Simulation summary

When Ge2P2Te5 [P-3m1] is calculated with DFT (LDA), the lowest optical phonon frequency at Γ (imaginary shown as negative) is -74.09 cm-1. We ran DFT-r2SCAN on TaWCo6 [P4/mmm] and found that its average DOS within approximately ±0.2 eV of the Fermi level is 0.821 states/eV per atom. We ran DD-r2SCANH+SOC on F₂LaLu₃N₂Se₂ [Cm, monoclinic] (+0.5% equibiaxial strain in (010)) and found that its calculated band gap Eg is 2.9 eV. When V2Fe [P-3m1] is calculated with DFT-PBEsol (remark: without LO-TO splitting), the top zone-centre optical mode is 317 cm-1. We ran PET-OMAD-S (machine-learned potential) on BeGeSb₂ [I4̄2d, tetragonal] and found that its C44 is 41.42 GPa, its Poisson's ratio from the Hill-averaged bulk and shear moduli is 0.249, its longitudinal acoustic velocity (polycrystalline average) is 4.240 km s⁻¹, its S-wave velocity of the polycrystalline material is 2.452 km s⁻¹ and its Debye temperature from elastic constants is 277.4 K. When LGSe (LiGaSe₂) [P4̄m2, tetragonal] is calculated with DFT-HSE06, the effective mass of electrons is 0.19 m_e. When BaIn2Te2Se2 [C2] is calculated with DFT-r2SCAN (remark: doubtful), the effective mass of electrons is 0.34 m_e. We ran PET-OMat-S (machine-learned potential) on Br₄Cl₂Cs₂Te [I4/mmm, tetragonal] (keeping the Rb₂TeCl₂Br₄ lattice) and found that its lowest optical phonon frequency at Γ (imaginary shown as negative) is 19.72 cm-1. We ran PET-OMat-S (machine-learned potential) on N₃Ti₂Y [P3̄m1, trigonal] (keeping the YHf₂N₃ lattice) and found that its lowest optical phonon frequency at Γ (imaginary shown as negative) is 98.87 cm-1. When Br₂Cs₂FHRb₂ [P2/m, monoclinic] is calculated with SevenNet-0 (machine-learned potential), the cell volume per atom is 38 Å3/atom. When Ti3TeSe5 [P31m] is calculated with HSE06+D3(BJ), the K0 is 43 GPa. We ran HLE17 on CrB-type zirconium monosilicide (uniaxial strain ∥ [010]: +2.4%, transverse dimensions constant) and found that its average DOS within approximately ±0.2 eV of the Fermi level is 0.315 states/eV per atom and its avg. Fermi velocity vF is 4.576 10⁵ m/s. When Ru₄Ta₂W₃ [P3̄m1, trigonal] is calculated with MACE-MPA-0 (machine-learned potential), the lowest optical phonon frequency at Γ (imaginary shown as negative) is 58.04 cm-1. When Mg₂S₂Sc₂Se₃ [P3̄m1, trigonal] is calculated with PET-OMat-S+D3(BJ) (machine-learned potential), the heat of formation is -1.4 eV atom⁻¹. When BiCsHSc [P3m1, trigonal] is calculated with DFT-HSE06, the calculated smallest valence-to-conduction band gap at the same k-point is 2.404 eV and the reciprocal of the direction-averaged inverse hole effective mass is 1.827 m_e. When CdO₅SiSn [C2/c, monoclinic] (under uniaxial strain of -0.8% in the [001] direction) is calculated with DFT-PBEsol (remark: without LO-TO splitting), the top zone-centre optical mode is 929 cm-1. When CsHgLiTe₂ [I4̄m2, tetragonal] is calculated with DFT-HSE06, the calculated band gap Eg is 1.5 eV. When GeLa₂Ni₂Si [P6̄m2, hexagonal] is calculated with DFT-PBEsol, the lowest optical phonon frequency at Γ (imaginary shown as negative) is 76.40 cm-1. We ran DFT-r2SCAN on PdPtTi₆ [Pm3̄, cubic] and found that its average DOS within approximately ±0.2 eV of the Fermi level is 1.220 states/eV per atom. When CuH₃Sr [Cmc2₁, orthorhombic] is calculated with PET-OMAD-S (machine-learned potential), the K0 is 45 GPa. When sodium hydrogen sulfide (NaHS) [I4/m, tetragonal] (-1.2% equibiaxial strain in (001)) is calculated with DFT-PBEsol, the cell volume per atom is 16 Å3/atom. We ran DFT (LDA) on B₄LaZr [P6/mmm, hexagonal] and found that its cell volume per atom is 11 Å3/atom. We ran DFT-HSE06 on AgCuTa [P4/nmm, tetragonal] and found that its calculated band gap Eg is 0.0 eV. When MgO [P3m1] (+3.6% shear strain between [1-100] and [11-20]) is calculated with DFT-r2SCAN, the mean nearest-neighbor separation is 1.970 Å, the minimum distance from O to its nearest neighbors is 1.968 Å and the longest O–X distance (X = first-shell neighbor) is 1.995 Å. When Ir₇NiTa₄ [C2/m, monoclinic] (-2% equibiaxial strain in (001)) is calculated with DFT-r2SCAN, the longest Ni–X distance (X = first-shell neighbor) is 2.750 Å and the strain perpendicular to the (001) plane is 1.877 %. When AlC₄Ca₂ [I4/mmm, tetragonal] is calculated with DFT-HSE06, the average DOS within approximately ±0.2 eV of the Fermi level is 0.422 states/eV per atom. We ran HSE03 on Ag₃Au₂La₄Zn₃ [Fmm2, orthorhombic] (remark: doubtful: the cell and its end members may not have kept one structure) and found that its mixing energy relative to La₂AuAg₃ and La₂AuZn₃ in the Pmm2 structure is -14.39 meV per atom. When K₃NaO₁₀Te₄ [Pm, monoclinic] is calculated with MACE-MPA-0+D3(BJ) (machine-learned potential), the heat of formation is -1.4 eV atom⁻¹. When AgCu₂Ti [I4̄m2, tetragonal] is calculated with DFT-r2SCAN, the heat of formation is 0.1 eV atom⁻¹. We ran DFT-r2SCAN on lanthanum vanadate (LaVO₄) [I4₁/a, tetragonal] and found that its lowest optical phonon frequency at Γ (imaginary shown as negative) is 105.6 cm-1. When OScTi [P4/nmm, tetragonal] is calculated with SevenNet-0 (machine-learned potential), the K0 is 205 GPa. When Ca4Pd4MgZn [C2/m] is calculated with DFT (LDA) (remark: doubtful: it includes the strain energy of another functional's geometry), the heat of formation is -0.7 eV atom⁻¹.